TiGeSi (space group Cmcm), (001) surface, ending in TiGeSi over TiGeSi by r2SCAN => shift of the outer Ti atoms toward the vacuum, relative to the slab midplane -0.13 Å, shift of the outer Ge atoms toward the vacuum, relative to the slab midplane 0.19 Å, shift of the outer Si atoms toward the vacuum, relative to the slab midplane -0.07 Å
CdIn2I2Cl2 (space group C2/m) by HSE06 => calculated band gap energy E_g of the free-standing monolayer 3.32 eV
Li5TlO4 (space group P42/nmc), thallium antisite on the lithium site, at (0.12, 0.88, 0.25), Wyckoff 8f by r2SCAN with HSE06 band edges (remark: further charges may be stable) => ZPL (h⁺ capture at q = +1) 2.11 eV, relaxation energy for hole capture in charge state +1 0.69 eV, average phonon energy ⟨ħω⟩ for hole trapping at a defect of charge +1 58 meV, Huang–Rhys factor S (lower bound, hole capture, q = +1) 11.9, classical NMP hole-capture barrier (initial charge state +1) 0.72 eV, peak emission energy E_em for hole capture at charge +1 (if radiative) 1.41 eV
HgRh2Se4 (space group Fd-3m), missing rhodium atom, growth conditions most conducive to defect formation by r2SCAN with HSE06 band edges => formation energy for E_F in the middle of the band gap 2.28 eV